{"compound": "ScAuMgO3", "space_group": "R3m, rhombohedral", "method": "r²SCAN", "mass per unit volume [g/cm³]": 6.64, "E_compound − E_competing phases [meV atom⁻¹]": 36, "cohesive energy [eV per atom]": 5.52}